According to r²SCAN, interstitial H near the SiO2/Si0.5Ge0.5(001) interface, with Si0.5Ge0.5 strained to match Si (distance from interface 1 8.6 Å into Si0.5Ge0.5, charge +1 structure bonded to 1 Ge + 1 Si, charge -1 structure bonded to 1 Si) (remark: one site in one model; shallow levels aren't counted; includes a wider rearrangement of the stack) has a stable charge with the Fermi level at the VBM of Si0.5Ge0.5 of 1 e and a stable charge with the Fermi level at the CBM of Si0.5Ge0.5 of -1 e.